The reaction Sn-O + H2 → Sn-H + H-O of one molecule with one Sn-O bond in a-ZnSnO3 (one representative 2 Å bond, the attacked tin having 5 O neighbours and the leaving O having 2 Sn and 1 Zn neighbours at 126° and 132° from the bond, pre-reaction complex) was studied in r2SCAN+rVV10 (remark: a learned potential made the glass), where its distance from the attacked Sn to the leaving O equals 2.00 Å, its distance from the attacked Sn to the molecule's attacking H equals 2.78 Å, its distance from the molecule's attacking H to the transferred H equals 0.75 Å and its distance from the leaving O to the transferred H equals 2.31 Å.